formula, symmetry, case, theory, density of states within about 0.4 eV of the Fermi level [states/eV per atom]
LaPdGa2Al4, P4/mmm, "Cu substituting for Pd, 1 in 4", r2SCAN, 0.212
monoclinic La2MoSTe4, Pm, -, r2SCAN+D3(BJ), 0.622